Q: What does r²SCAN ΔSCF on HSE06 geometries give for an O atom (bonded to 2 Ge at 1.75 Å with an angle of 123°; 3.7 Å from the defect's centre; 1.8 Å into the amorphous GeO2 from the interface) at a Ge dangling bond (backed by three Ge) (charge 0; spin moment 1 μB; at the interface) in a stack of atomistic model 2 of GeO2 on the (001) surface of germanium (remark: atoms' shifts narrowly missed their lab check; one small model of the interface; the mean of any spin-split line)?
A: The O 1s binding energy shift relative to the average inside the defect-free amorphous GeO2 is -0.68 eV.

Task: estimate the LAK ΔSCF on r²SCAN geometries result for an O atom (neighbours Ga at 1.83 Å (which has 4 O), Ga at 1.85 Å (4 O), Ga at 1.85 Å (4 O)) in glassy Ga2O3 (quenched, defect-free, sample ID 8) (remark: not checked against measurements; a learned potential made the glass).
Answer: O 1s core-level binding energy shift relative to the O average in the defect-free film 0.64 eV

Task: estimate the r²SCAN ΔSCF on r²SCAN+rVV10 geometries result for an O atom (in C3HCoNO4; bonded to N, and to Si of the surface) of reacted Co(CO)3(NO) (turned into C3HCoNO4 (with H from the slab, on Si)) on Si(100)(2×1) with 0.5 ML OH and 0.5 ML H paired on each dimer, with OH confined to one side of the row (0.85 nm⁻² coverage) (remark: not checked against measurements; the surface is metastable, as it has a lower form; other products may be lower; less sure, as electrons probably drifted into a level that the hole pulls down).
Answer: ΔBE(O 1s) vs. O bonded to N in Co(CO)3(NO)(g) -3.73 eV and final-state relaxation contribution to the O 1s chemical shift from oxygen bonded to nitrogen in the free Co(CO)3(NO) molecule -1.23 eV

Q: What does HSE06 ΔSCF on r²SCAN geometries give for an O atom (of a hydroxyl; neighbours Ga at 1.90 Å (which has 5 O), In at 2.08 Å (5 O); H at 0.966 Å; 0.97 Å from the defect) at interstitial H (charge +1; as a hydroxyl; nearest metals In at 2.5 Å, Ga at 2.5 Å, Ga at 2.7 Å, Ga at 3.1 Å and Ga at 3.1 Å) in amorphous In-Ga oxide (In:Ga = 1:1) (remark: a learned potential made the glass; includes a lasting rearrangement of the glass; without the cell's charged background, about 0.2 eV higher per unit of positive charge)?
A: The O 1s core-level binding energy shift relative to the O average in the defect-free film is 1.78 eV.

Task: estimate the RPBE ΔSCF on r²SCAN+rVV10 geometries result for an O atom (in CO; bonded to C) of reacted Mo(CO)6 (split into C5MoO5 (on O) and CO (on W)) on W(110), with half a layer of O in threefold hollows (2×1) (coverage 0.88 per nm²) (remark: not checked against measurements; other products may be lower).
Answer: core-level shift (CLS) of O 1s, after addition of the surface's pre-adsorption work function, with respect to O bound to C in the free hexacarbonylmolybdenum(0) molecule -3.57 eV

Q: What does r²SCAN ΔSCF on r²SCAN+rVV10 geometries give for an O atom (bonded to H and O) of intact adsorbed H2O2 on clean Co(0001) (1.19 nm⁻² coverage) (remark: not checked against measurements; at best metastable, as a reacted form is lower)?
A: The O 1s CLS (ref. O bonded to H and O in gaseous H2O2, work function of the adsorbate-free surface added) is -4.28 eV, the initial-state part of the O 1s shift (relative to O bonded to H and O in gaseous H2O2, after adding the adsorbate-free surface's work function) is 0.76 eV and the final-state (screening) part of the O 1s shift (relative to O bonded to H and O in gaseous H2O2, after adding the adsorbate-free surface's work function) is -5.04 eV.

Task: estimate the PBEsol ΔSCF on r²SCAN+rVV10 geometries result for an O atom (in C9H21O3Ti; bonded to C and Ti; accepting an H bond from O; one of 3 alike) of the adsorbed product of the step O-H* + Ti(OiPr)4 → O-Ti(OiPr)3* + iPrOH on Ta2O5 (amorphous, 4.7 surface OH per nm²) (0.79 nm⁻² coverage) (remark: not checked against measurements; one small patch, and a learned potential made the glass; the surface is metastable, as it has a lower form; the product may have lower forms).
Answer: core-level O 1s binding-energy shift relative to O bonded to C and Ti in gaseous Ti(OiPr)4 -0.56 eV

Q: What does HSE06 ΔSCF give for an O atom (bonded to 1 H at 1.05 Å and 2 Si at 1.72 Å; bonded to the added H; 4.2 Å into the amorphous SiO2 from the interface) at interstitial H (charge +1; 4.8 Å into the amorphous SiO2 from the interface) in a stack of Si(001)–SiO2 interface subjected to a biaxial compression of 1.5% (remark: atoms' shifts narrowly missed their lab check; one small model of the interface)?
A: The O 1s binding energy shift relative to the average inside the defect-free amorphous SiO2 is 2.84 eV.

Q: What does PBEsol ΔSCF on r²SCAN+rVV10 geometries give for an O atom (in MoO2; bonded to Mo, and to Hf of the surface) of the adsorbed product of the step O-H* + O-MoO2Cl* → (O)2MoO2* + HCl (earlier: MoO2Cl2 binds at O-H and loses Cl as HCl) on OH-terminated m-HfO2(-111) (terminal OH: 2.3 nm⁻², bridging OH: 2.3 nm⁻²) (0.76 nm⁻² coverage) (remark: not checked against measurements; the product may have lower forms)?
A: The ΔBE(O 1s) vs. O bonded to Mo in MoO2Cl2(g) is -3.06 eV.

Task: estimate the r²SCAN ΔSCF result for a hydroxyl's O at interstitial H (charge +1) in amorphous mixed oxide of indium, gallium and zinc in the atomic proportions 1:1:2 (remark: a learned potential made the glass; without the cell's charged background, about 0.2 eV higher per unit of positive charge; some sites include a lasting rearrangement of the glass).
Answer: O 1s BE shift vs. the defect-free film's O mean (average of 34 sites) 1.53 eV, O 1s chemical shift with respect to the average O 1s binding energy in the defect-free film, lowest of 34 sites 0.78 eV, O 1s BE shift vs. the defect-free film's O mean (highest of 34 sites) 2.36 eV, relative O 1s binding energy (O mean in the defect-free film set to zero), mean across the 7 sites with 2 In + 1 Zn coordination 1.48 eV and relative O 1s binding energy (O mean in the defect-free film set to zero), mean across the 3 sites with 1 In + 1 Ga coordination 1.45 eV

Task: estimate the PBEsol ΔSCF on r²SCAN+rVV10 geometries result for an O atom (in C6H17HfN2O; bonded to H and Hf) of the adsorbed product of the step O-Hf(NEtMe)3* + H2O → O-Hf(NEtMe)2(OH)* + HNEtMe (earlier: Hf(NEtMe)4 binds at O-H and loses NEtMe as HNEtMe) on InGaZnO4 (amorphous, 6.9 surface OH per nm²) (0.86 nm⁻² coverage) (remark: not checked against measurements; one small patch, and a learned potential made the glass; the surface is metastable, as it has a lower form; the product may have lower forms).
Answer: O 1s binding energy shift relative to O bonded to 2 H in gas-phase H2O -3.94 eV

Q: What does RPBE ΔSCF on r²SCAN+rVV10 geometries give for an O atom (bonded to H and Si, and to Rh of the surface) of intact adsorbed SiMe3(OH) on clean Rh(111) (1.01 nm⁻² coverage) (remark: not checked against measurements)?
A: The core-level O 1s binding-energy shift (relative to O bonded to H and Si in gaseous SiMe3(OH), after adding the adsorbate-free surface's work function) is -0.83 eV.

Task: estimate the LAK ΔSCF on r²SCAN geometries result for an O atom (neighbours Ga at 1.83 Å (which has 4 O), Ga at 1.89 Å (3 O), Zn at 1.98 Å (4 O); 2.81 Å from the defect) at interstitial H (charge -1; as H on metal; nearest metals Ga at 1.6 Å, Zn at 2.9 Å, Zn at 3.1 Å, Ga at 3.2 Å and Zn at 3.4 Å) in a-Ga-Zn-O (cation ratio Ga:Zn = 1:2) (remark: not checked against measurements; a learned potential made the glass; usually not the lowest form at this charge; without the cell's charged background, about 0.2 eV higher per unit of positive charge).
Answer: O 1s core-level binding energy shift relative to the O average in the defect-free film 0.10 eV

Q: What does HSE06 ΔSCF on r²SCAN+rVV10 geometries give for a surface O atom (bonded to H and 2 La, and to Zn of the adsorbate; level with the adsorbate-free surface's top heavy atom; one of 3 alike) beside the adsorbed product of the step O-H* + ZnEt2 → O-ZnEt* + C2H6 on (0001) face of hexagonal-phase La2O3 after hydroxylation, with OH at an areal density of 10.0 nm⁻² (0.83 nm⁻² coverage) (remark: its lab check passed, but had no case like this; one of several forms of this termination; the surface is metastable, as it has a lower form; the substrate's O line converged slowly; the product may have lower forms; a little less sure, as it converged slowly)?
A: The XPS chemical shift of O 1s from the substrate component is 2.91 eV.

Q: What does r²SCAN ΔSCF give for an O atom (neighbours Ga at 1.88 Å (which has 3 O), Zn at 1.92 Å (4 O), In at 2.09 Å (5 O); 2.92 Å from the defect) at an O vacancy (charge 0; the missing O was bonded to 3 Ga and 1 Zn; nearest metals Ga at 1.4 Å, Ga at 1.8 Å, Ga at 2.4 Å, Zn at 2.5 Å and Ga at 3.7 Å) in amorphous mixed oxide of indium, gallium and zinc in the atomic proportions 1:4:1 (remark: not checked against measurements; a learned potential made the glass)?
A: The O 1s core-level binding energy shift relative to the O average in the defect-free film is -0.50 eV.

Q: What does r²SCAN ΔSCF on HSE06 geometries give for an O atom (bonded to 1 Si at 1.61 Å, 1 Zr at 2.16 Å and 1 Hf at 2.60 Å; 3.0 Å from the defect's centre; 0.3 Å into the amorphous SiO2 from the interface) at an O vacancy with added Cl (charge -1; 0.6 Å into the orthorhombic Hf0.5Zr0.5O2 from the interface) in a stack of o-phase Hf0.5Zr0.5O2(100) on an amorphous SiO2 layer (remark: atoms' shifts narrowly missed their lab check; one small model of the interface; the alloy is an ordered stand-in)?
A: The O 1s core-level shift relative to the same atom in the defect-free structure is -0.54 eV.

Task: estimate the LAK ΔSCF on r²SCAN geometries result for an O atom (neighbours Zn at 1.93 Å (which has 3 O), Zn at 1.96 Å (4 O), Zn at 1.98 Å (4 O), In at 2.25 Å (6 O); 2.52 Å from the defect) at interstitial H (charge -1; as H on metal; nearest metals Zn at 1.9 Å, In at 1.9 Å, Zn at 1.9 Å, Zn at 3.2 Å and Zn at 3.2 Å) in amorphous In-Zn oxide (In:Zn = 1:2) (remark: not checked against measurements; a learned potential made the glass; usually not the lowest form at this charge; includes a lasting rearrangement of the glass; without the cell's charged background, about 0.2 eV higher per unit of positive charge).
Answer: O 1s core-level binding energy shift relative to the O average in the defect-free film -0.08 eV

Task: estimate the PBEsol ΔSCF on HSE06 geometries result for an O atom (bonded to 2 Si at 1.60 to 1.62 Å with an angle of 163°; 3.5 Å from the defect's centre; 2.6 Å into the amorphous SiO2 from the Si0.75Ge0.25/SiO2 interface at the channel's lower face) at a Si dangling bond (backed by two Ge and one Si) with P in place of the Si (charge 0; 0.5 Å into the Si0.75Ge0.25 from the Si0.75Ge0.25/SiO2 interface at the channel's lower face) in a stack of HfO2/SiO2 on Si0.75Ge0.25(001) strained to Si (remark: atoms' shifts narrowly missed their lab check; one small model of the interface; the alloy is an ordered stand-in).
Answer: O 1s core-level shift relative to the same atom in the defect-free structure -0.13 eV, initial-state term of ΔE_B(O 1s) relative to the same atom in the defect-free model -0.12 eV and final-state term of ΔE_B(O 1s) relative to the same atom in the defect-free model -0.01 eV

Task: estimate the r²SCAN ΔSCF on r²SCAN+rVV10 geometries result for an O atom (bonded to N and Ga of the surface) of adsorbed atomic O on clean (10-10)-oriented GaN surface (1.01 nm⁻² coverage) (remark: not checked against measurements).
Answer: O 1s binding energy shift relative to O bonded to 2 H in gas-phase H2O -4.46 eV, initial-state part of BE(O 1s) − BE(1s of O bonded to 2 H in H2O gas) -0.02 eV and electronic relaxation part of the oxygen 1s XPS shift, referenced to O attached to 2 H in H2O vapour -4.44 eV

Task: estimate the LAK ΔSCF on r²SCAN geometries result for an O atom (neighbours Zn at 2.00 Å (which has 4 O), In at 2.05 Å (5 O), In at 2.13 Å (6 O), Zn at 2.18 Å (5 O)) in amorphous mixed oxide of indium, gallium and zinc in the atomic proportions 2:1:3 (quenched, defect-free, sample ID 6) (remark: not checked against measurements; a learned potential made the glass).
Answer: O 1s core-level binding energy shift relative to the O average in the defect-free film -0.31 eV

Task: estimate the HSE06 ΔSCF on r²SCAN geometries result for an O atom (neighbours Zn at 1.91 Å (which has 3 O), Zn at 1.98 Å (4 O), Zn at 2.10 Å (4 O), In at 2.36 Å (5 O); 2.61 Å from the defect) at an O vacancy (charge 0; the missing O was bonded to 2 In and 2 Zn; nearest metals Zn at 1.8 Å, In at 2.2 Å, In at 2.2 Å, Zn at 2.4 Å and Zn at 3.1 Å) in a-In-Zn-O (cation ratio In:Zn = 1:3) (remark: not checked against measurements; a learned potential made the glass; it may ionize in a larger cell).
Answer: O 1s core-level binding energy shift relative to the O average in the defect-free film 0.36 eV

Q: What does HSE06 ΔSCF on r²SCAN geometries give for the H-Al pair (H_i–Al_Ti) in tetragonal TiSrO3 (charge 0, atom: O with 1 H at 0.97 Å, 1 Al at 1.95 Å, 1 Ti at 2.23 Å and 4 Sr at 2.65 to 3.00 Å, 1.0 Å from the defect) (remark: such values missed their lab check)?
A: The O 1s binding energy shift with respect to the corresponding site in the pristine bulk is 2.19 eV and the O 1s core-level shift with respect to the site-averaged pristine bulk value is 2.20 eV.

Q: What does PBEsol ΔSCF on r²SCAN geometries give for an O atom (bonded to 2 Hf at 1.90 to 1.97 Å with an angle of 132°; 2.3 Å from the defect's centre; 2.3 Å into the amorphous HfO2 from the electrode's outer plane) at a Ti vacancy (in the electrode's outer plane) in a stack of amorphous HfO2 between TiN(001) electrodes (remark: atoms' shifts narrowly missed their lab check; one small model of the interface; the stack has a lower, rebuilt form; the shift's zero is unsure by a few tenths of an eV)?
A: The ΔE_B(O 1s) relative to the mean E_B 3 to 5.5 Å from the metal in amorphous HfO2 without the defect is -1.27 eV, the O 1s ΔBE, initial-state part (ref. mean line 3–5.5 Å from the metal in defect-free a-HfO2) is -1.29 eV and the final-state contribution to the O 1s core-level shift relative to the average line 3 to 5.5 Å from the metal in defect-free amorphous HfO2 is 0.02 eV.

Task: estimate the PBEsol ΔSCF on HSE06 geometries result for an O atom (bonded to 3 Al at 1.80 to 1.90 Å; 2.9 Å from the defect's centre; 4.5 Å into the amorphous Al2O3 from the interface) at an O vacancy (charge 0; 1.9 Å into the amorphous Al2O3 from the interface) in a stack of amorphous Al2O3 on β-Ga2O3(-201) (remark: atoms' shifts narrowly missed their lab check; one small model of the interface; the glass has partly ordered).
Answer: O 1s core-level shift relative to the same atom in the defect-free structure -0.22 eV, initial-state term of ΔE_B(O 1s) relative to the same atom in the defect-free model 0.07 eV and final-state term of ΔE_B(O 1s) relative to the same atom in the defect-free model -0.29 eV

Q: What does HSE06 ΔSCF on r²SCAN+rVV10 geometries give for an O atom (bonded to C, and to Zr of the surface) of intact adsorbed acetone on hydroxylated (-111) surface of monoclinic ZrO2 with 4.5 bridging OH groups per nm² (0.75 nm⁻² coverage) (remark: not checked against measurements; a bond of the surface opens)?
A: The core-level O 1s binding-energy shift (relative to O bonded to C in gaseous acetone) is -2.57 eV.

Q: What does r²SCAN ΔSCF give for an O atom (neighbours Ga at 1.83 Å (which has 4 O), Ga at 1.92 Å (5 O), In at 2.14 Å (5 O); 2.6 Å from the defect) at an O vacancy holding one H (charge +1; as H on metal; the missing O was bonded to 1 In and 2 Ga; nearest metals Ga at 2.0 Å, In at 2.1 Å, Ga at 3.0 Å, Ga at 3.1 Å and Ga at 3.6 Å) in a-In-Ga-O (cation ratio In:Ga = 1:5) (remark: not checked against measurements; a learned potential made the glass; without the cell's charged background, about 0.2 eV higher per unit of positive charge)?
A: The O 1s core-level binding energy shift relative to the O average in the defect-free film is 0.49 eV.

Q: What does r²SCAN ΔSCF on r²SCAN+rVV10 geometries give for an O atom (bonded to H, and to Ta of the surface) of intact adsorbed OH on TaN(100) (cubic, clean, distorted) (0.65 nm⁻² coverage) (remark: not checked against measurements; the thin slab distorts; the surface is metastable, as it has a lower form; the slab is probably too thin, so it may be 0.4 eV off)?
A: The work-function-corrected O 1s binding energy shift vs. O with 2 bonded H neighbours in H2O vapour (Φ of the adsorbate-free surface added) is -5.19 eV, the O 1s binding-energy shift excluding final-state relaxation, with the pre-adsorption surface work function added (reference: O bonded to 2 H in gas-phase H2O) is -0.74 eV and the final-state (FS) term of the O 1s CLS (ref. O bound to 2 H in H2O gas, adsorbate-free surface WF added) is -4.45 eV.

Q: What does r²SCAN ΔSCF give for an O atom (of a hydroxyl; neighbours In at 2.08 Å (which has 3 O), In at 2.21 Å (6 O), In at 2.43 Å (5 O); H at 1.017 Å; 1.02 Å from the defect) at interstitial H (charge -1; as a hydroxyl; nearest metals In at 2.6 Å, In at 2.6 Å, In at 2.7 Å, In at 2.8 Å and In at 3.1 Å) in amorphous mixed oxide of indium, gallium and zinc in the atomic proportions 10:1:1 (remark: a learned potential made the glass; it may ionize in a larger cell; metals trap two of the electrons, and in HSE06 such forms are almost never as stable as charge +1; without the cell's charged background, about 0.2 eV higher per unit of positive charge)?
A: The O 1s core-level binding energy shift relative to the O average in the defect-free film is 1.20 eV.

Task: estimate the HSE06 ΔSCF result for an O atom (bonded to 1 H at 1.00 Å and 2 Al at 1.85 to 1.92 Å; bonded to the added H; 2.6 Å into the amorphous Al2O3 from the interface) at an O vacancy with added 2 H (charge +2; 1.8 Å into the amorphous Al2O3 from the interface) in a stack of amorphous Al2O3 on an amorphous SiO2 substrate (remark: atoms' shifts narrowly missed their lab check; one small model of the interface; includes a wider rearrangement of the stack).
Answer: O 1s binding energy shift relative to the average inside the defect-free amorphous Al2O3 2.18 eV

Q: What does HSE06 ΔSCF give for an O atom (bonded to 1 Al at 1.79 Å, 1 Ga at 1.80 Å and 1 In at 2.23 Å; 2.4 Å from the defect's centre; 0.4 Å into the amorphous InGaZnO4 from the interface) at an O vacancy (charge +2; 0.2 Å into the amorphous InGaZnO4 from the interface) in a stack of amorphous Al2O3 on an amorphous InGaZnO4 substrate (remark: atoms' shifts narrowly missed their lab check; one small model of the interface; includes a wider rearrangement of the stack; not converged with the cell's size)?
A: The O 1s binding energy shift relative to the average inside the defect-free amorphous InGaZnO4 is 0.87 eV.

Task: estimate the LAK ΔSCF on r²SCAN geometries result for the O atom (of those within 4 Å) whose 1s level changes most at an O vacancy holding one H (charge +1) in amorphous mixed oxide of indium, gallium and zinc in the atomic proportions 4:1:1 (remark: not checked against measurements; a learned potential made the glass; without the cell's charged background, about 0.2 eV higher per unit of positive charge; some sites include a lasting rearrangement of the glass).
Answer: O 1s BE shift vs. the defect-free film's O mean (average of 21 sites) 0.40 eV, O 1s chemical shift with respect to the average O 1s binding energy in the defect-free film, lowest of 21 sites -0.46 eV, O 1s BE shift vs. the defect-free film's O mean (highest of 21 sites) 1.22 eV, relative O 1s binding energy (O mean in the defect-free film set to zero), mean across the 4 sites with 2 In + 1 Ga coordination 0.36 eV, mean O 1s core-level binding-energy shift over the 3 sites bonded to 3 In (relative to the O mean in the defect-free film) 0.01 eV and relative O 1s binding energy (O mean in the defect-free film set to zero), mean across the 3 sites with 3 In + 1 Zn coordination 0.43 eV

Task: estimate the HSE06 ΔSCF result for an O atom (bonded to 2 Si at 1.64 Å with an angle of 122°; 6.2 Å from the defect's centre; 3.8 Å into the amorphous SiO2 from the interface) at interstitial H (charge +1; 0.1 Å into the amorphous SiO2 from the interface) in a stack of nitrided SiO2 on the (11-20) face of 4H-SiC (remark: atoms' shifts narrowly missed their lab check; one small model of the interface).
Answer: O 1s binding energy shift relative to the average inside the defect-free amorphous SiO2 0.47 eV